transition-state theory on rev-vdW-DF2//r2SCAN+rVV10 predicts that the reaction [C6H5N]H* + MoO2(acac)2 → [C6H5N]MoO2(acac)* + Hacac (MoO2(acac)2 = bis(acetylacetonato)dioxomolybdenum) at a full inhibitor layer of aniline (bound by aniline → C6H6N* + ½ H2; 2.7 per nm²) on bare W(110) (1.48 nm² cell, gas at 10 Pa) (remark: not checked against measurements; from a constrained structure, not a true saddle; with estimated vibrations) has a lg(r_net / s⁻¹) per site, competing pathways excluded, T = 150 °C of -5.8, a lg(r_net / s⁻¹) per site, competing pathways excluded, T = 250 °C of -2.2 and a lg(r_net / s⁻¹) per site, competing pathways excluded, T = 350 °C of 0.2. r2SCAN+rVV10 gives the reaction MoCp2H2 → MoH(C5H5)2* + H* (MoCp2H2 = bis(cyclopentadienyl)dihydridomolybdenum) on amorphous HfO2 with 6.7 OH per nm² (1.19 nm² cell) (remark: not checked against measurements; one patch of a glass that a learned potential made) an energy of the adsorbed products relative to the separated reactants of 0.18 eV. transition-state theory on optB88-vdW//r2SCAN+rVV10 predicts that the reaction O-H* + Ru(EtCp)2 → O-Ru(EtCp)* + EtCpH (Ru(EtCp)2 = bis(ethylcyclopentadienyl)ruthenium) at a full inhibitor layer of phenylphosphonic acid (bound by PhPO3H2 + OH* → PC6H6O3* + H2O; 3.4 per nm²), less one molecule per cell, on amorphous SiO₂ with 4.1 OH/nm² (1.45 nm² slab cell, gas phase at 10 Pa) (remark: not checked against measurements; from a constrained structure, not a true saddle; one patch of a glass that a learned potential made; the slab has a lower form; with estimated vibrations) has an Ea(from adsorbed state, 250 °C) in the Arrhenius rate law of 2.21 eV, a log10 k_fwd (k_fwd in s⁻¹, adsorbed reactant) at 250 °C of -10.3 and a lg of the reactive collision probability at the surface at 250 °C of -19.6. r2SCAN+rVV10 predicts that the reaction Co(iPr-amd)2 → Co(iPr-amd)* + iPr-amd* (Co(iPr-amd)2 = bis(N,N'-diisopropylacetamidinato)cobalt) on bare Ru(0001) surface (surface cell area 1.57 nm²) (remark: crowded by its periodic images) has a shorter of the two scissile cobalt–nitrogen bond distances at the transition state of 2.80 Å, a longer of the two scissile Co–N bond lengths in the TS geometry of 3.88 Å and a lower limit on the imaginary-mode wavenumber at the TS of 32 cm⁻¹.